{"compound": "tin fluoride SnF4", "space_group": "I4/mmm, no. 139", "method": "r2SCAN+D3(BJ)", "lattice parameter a [Å]": 4.069, "density ρ [g/cm3]": 5.029, "average nearest-neighbor distance [Å]": 1.946, "mean interlayer distance [Å]": 3.884, "measured": "a = 4.048, c = 7.93 Å (SnF4 type), density 4.78 g/cm³ (292 K)"}
{"compound": "B12P6As3Bi2Sb", "space_group": "Pm, no. 6", "method": "PET-OMAD-S (machine-learned potential)", "vt (polycrystal) [km/s]": 4.189, "Debye temperature from elastic wave velocities [K]": 576.4}
{"compound": "rock-salt SiC", "space_group": "Fm-3m", "method": "PBE+D3", "remark": "doubtful", "DOS near EF (about ±0.4 eV) [states/eV per atom]": 0.127}
{"compound": "ordered Si0.5Ge0.5", "space_group": "Cm, no. 8", "system": "B(Si) center (site 3 of 5), 1/15 substitution", "method": "AM05", "remark": "doubtful: the k-points may have missed a band edge, or a crossing of bands", "calculated largest energy gap near the Fermi level [eV]": 0.475, "calculated E_gap (HOMO-LUMO) [eV]": 0.000, "measured": "Si0.5Ge0.5 (alloy, amorphous): optical gap 1.43 eV (film, hydrogenated a-Si,Ge:H, about 50 at.% Ge, magnetron sputtered, Tauc plot)"}
{"compound": "lead tin selenide Pb5Sn3Se8", "space_group": "P2/m, no. 10", "system": "Se(Pb)^{0} center (site 3 of 3), 32 atoms per supercell, pure elements as reference", "method": "DFT-PBE", "remark": "doubtful: it includes the strain energy of another functional's geometry", "formation enthalpy [eV]": 2.1}
{"compound": "intermetallic Au2Cu5", "space_group": "C2/m, no. 12", "method": "PET-OMat-S (machine-learned potential)", "Voigt–Reuss–Hill shear modulus [GPa]": 24.74, "Young's modulus E in the Hill approximation [GPa]": 69.95}
{"compound": "ordered W0.5Mo0.5O3", "space_group": "Pmn21, no. 31", "system": "ultrathin sheet, 1L", "method": "rev-vdW-DF2", "electron effective mass [m_0]": 0.50}
{"compound": "ordered Mg0.5Zn0.5O", "space_group": "P4/mmm, no. 123", "method": "DFT-PBEsol", "calculated band gap [eV]": 1.7, "measured": "Mg0.5Zn0.5O (alloy): band gap 4.5 eV (film)"}